DFT results

According to PBE, rutile SnO2 [P42/mnm] (+1.5% biaxial strain in the (001) plane, other dimensions held) (remark: doubtful) has a ΔE vs. the undeformed cell of 5.362 meV atom⁻¹.
At the PET-OMAD-S (machine-learned potential) level, Cs2HfI6 [Fm-3m] (+2% biaxial strain in the (110) plane) shows a ΔE vs. the undeformed cell of 2.150 meV atom⁻¹ and a mean in-plane stress (negative in compression) of 0.406 GPa.